crystal	space group	system	theory	calculated bandgap [eV]
Y2Nb2C3	C2/m	(001) surface, 10.9 Å film	HISS+SOC	0.00